Task: estimate the r2SCAN result for SiGe (F-43m) with Ga on 3.7% of the Ge sites (8.7×10²⁰ cm⁻³) (ordered alloy, periodic array of neutral dopants, at the undoped r2SCAN lattice, no spin-orbit coupling) (remark: not checked against measurements).
Answer: VBM energy of the doped crystal relative to the pristine VBM, after alignment at the host cores 0.130 eV, band-unfolding weight of the VBM state 95 %, Ga-projected weight of the valence-band edge 5.0 %, change in CBM energy due to doping, with the host atom cores as reference 0.065 eV, CBM spectral weight 99 % and projection of the CBM state onto Ga 1.3 %

Task: estimate the HSE06 on r2SCAN geometries result for InGaZnO4 (R3m) with Ce on 25% of the Ga sites (3.1×10²¹ cm⁻³) (crystal with Ga and Zn in separate layers, periodic array of neutral dopants, at the undoped r2SCAN lattice, no spin-orbit coupling) (remark: not checked against measurements).
Answer: VBM energy of the doped crystal relative to the pristine VBM, after alignment at the host cores 0.002 eV, band-unfolding weight of the VBM state 86 %, Ce-projected weight of the valence-band edge 0.6 % and minority-spin VBM minus majority-spin VBM 0.007 eV

Task: estimate the TASK on r2SCAN geometries result for InGaZnO₄ in the R3m structure with 11.1% Sn occupancy of the Ga positions (dopant density 1.4×10²¹ cm⁻³) (non-SOC calculation, crystal with distinct Ga and Zn layers, ordered array of charge-neutral dopants, undoped lattice constants from r2SCAN) (remark: not checked against measurements).
Answer: VBM energy of the doped crystal relative to the pristine VBM, after alignment at the host cores -0.038 eV, band-unfolding weight of the VBM state 97 %, Sn-projected weight of the valence-band edge 0.1 %, change in CBM energy due to doping, with the host atom cores as reference -0.265 eV, CBM spectral weight 97 % and projection of the CBM state onto Sn 6.3 %

Task: estimate the LAK on r2SCAN geometries result for P63mc ZnO containing 2.6×10²¹ cm⁻³ of Nb_Zn substitutional defects (6.25% of Zn sites) (periodic neutral impurities, r2SCAN lattice of the undoped host, spin-orbit coupling neglected) (remark: not checked against measurements).
Answer: VBM energy of the doped crystal relative to the pristine VBM, after alignment at the host cores -0.009 eV, band-unfolding weight of the VBM state 72 %, Nb-projected weight of the valence-band edge 0.1 %, minority-spin VBM minus majority-spin VBM 0.008 eV, change in CBM energy due to doping, with the host atom cores as reference -0.002 eV and CBM spectral weight 94 %

Q: What does TASK on r2SCAN geometries give for SnO₂ (P42/mnm) with a substitutional zirconium concentration of 1.1×10²¹ cm⁻³ (4.17% of the tin positions) (periodic neutral impurities, r2SCAN lattice of the undoped host, spin-orbit coupling neglected) (remark: not checked against measurements)?
A: The VBM energy of the doped crystal relative to the pristine VBM, after alignment at the host cores is -0.005 eV, the band-unfolding weight of the VBM state is 100 %, the Zr-projected weight of the valence-band edge is 0.0 %, the change in CBM energy due to doping, with the host atom cores as reference is 0.185 eV, the CBM spectral weight is 94 % and the projection of the CBM state onto Zr is 0.5 %.

Q: What does r2SCAN on r2SCAN+rVV10 geometries give for 2H-WSe₂ (P63/mmc) substitutionally doped with arsenic to 6.7×10²⁰ cm⁻³ (2.08% of the selenium sites) (bulk layered structure, periodically repeated neutral impurities, r2SCAN+rVV10 lattice of the pure host, spin-orbit coupling not included) (remark: not checked against measurements)?
A: The VBM energy of the doped crystal relative to the pristine VBM, after alignment at the host cores is 0.079 eV, the band-unfolding weight of the VBM state is 95 %, the As-projected weight of the valence-band edge is 3.0 %, the change in CBM energy due to doping, with the host atom cores as reference is 0.028 eV, the CBM spectral weight is 99 % and the projection of the CBM state onto As is 0.2 %.

Q: What does r2SCAN give for Te-doped InAs (F-43m, 6.6×10²⁰ cm⁻³, 3.7% of As sites substituted) (neutral dopant repeated periodically, cell clamped at the dopant-free r2SCAN+rVV10 lattice, SO coupling ignored) (remark: not checked against measurements)?
A: The VBM energy of the doped crystal relative to the pristine VBM, after alignment at the host cores is -0.060 eV, the band-unfolding weight of the VBM state is 99 %, the Te-projected weight of the valence-band edge is 2.7 %, the change in CBM energy due to doping, with the host atom cores as reference is -0.022 eV, the CBM spectral weight is 99 % and the projection of the CBM state onto Te is 1.0 %.

Q: What does LAK on r2SCAN geometries give for Nb-substituted In₂O₃ (Ia-3, 3.12% of In atoms replaced, dopant density 9.5×10²⁰ cm⁻³) (ordered neutral dopants, site CN = 6 (O neighbors), undoped-host lattice (r2SCAN), site sym. 2, w/o SOC) (remark: not checked against measurements; another form is close in energy, and other methods may prefer it)?
A: The VBM energy of the doped crystal relative to the pristine VBM, after alignment at the host cores is -0.077 eV, the band-unfolding weight of the VBM state is 89 %, the Nb-projected weight of the valence-band edge is 0.0 %, the change in CBM energy due to doping, with the host atom cores as reference is 0.014 eV, the CBM spectral weight is 98 % and the projection of the CBM state onto Nb is 0.5 %.